Simulation summary

Task: estimate the hybrid DFT (HSE06) result for MnCoIn intermetallic (I4mm, #107).
Answer: net magnetization 1.78 Bohr magnetons per atom

Q: What does r²SCAN+rVV10 give for manganese iodide (MnI3) (P63/mcm, #193) (AFM ↑↓↑↓)?
A: The net magnetization is 0.00 Bohr magnetons per atom.

Task: estimate the DFT (PBEsol) result for Na2VS2F (C2/m).
Answer: net magnetization 0.00 Bohr magnetons per atom

Q: What does SCAN+rVV10 give for UAgSn intermetallic (P63/mmc, #194)?
A: The net magnetization is 1.06 Bohr magnetons per atom.

Task: estimate the DFT (PBEsol) result for Co7Ni3 intermetallic (C2/m, #12).
Answer: net magnetization 1.33 Bohr magnetons per atom

Task: estimate the DFT (PBEsol) result for Pt12CuNi2 intermetallic (I4/m, #87).
Answer: net magnetization 0.11 Bohr magnetons per atom

Q: What does DFT (r2SCAN) give for Fe3Ir8 intermetallic (C2/m, #12)?
A: The net magnetization is 0.89 Bohr magnetons per atom.

Task: estimate the optPBE-vdW result for sodium osmium chloride (Na2OsCl6) (R-3, #148) ((0001) biaxial strain, ε = -1%).
Answer: net magnetization 0.22 Bohr magnetons per atom

Task: estimate the DFT (r2SCAN) result for Sc2CrNi9 intermetallic (P4/mmm, #123) (uniaxial strain ∥ [001]: +1%).
Answer: net magnetization 0.08 Bohr magnetons per atom

Task: estimate the r²SCAN+rVV10 result for Mn2N (P-31m).
Answer: net magnetization 1.66 Bohr magnetons per atom

Task: estimate the DFT (r2SCAN) result for FeNi5 (Cmmm) (+1.5% uniaxial strain along [001]).
Answer: net magnetization 1.08 Bohr magnetons per atom

Q: What does mBEEF give for Fe6CoAl intermetallic (P4/mmm, #123)?
A: The net magnetization is 2.09 Bohr magnetons per atom.

Task: estimate the WC result for CmPt2 (Fd-3m, #227) (under 6 GPa).
Answer: net magnetization 2.30 Bohr magnetons per atom

Task: estimate the DFT (r2SCAN) result for MgMnCoPt (P-42m) (+2% biaxial strain in the (100) plane).
Answer: net magnetization 1.32 Bohr magnetons per atom

Q: What does hybrid DFT (HSE06) give for Ba2FeNbO6 (Fm-3m) (remark: not the ground state)?
A: The net magnetization is 0.50 Bohr magnetons per atom.

Q: What does v2-sregTM give for scandium iridium cobalt germanide (ScIrCoGe) (F-43m, #216)?
A: The net magnetization is 0.26 Bohr magnetons per atom.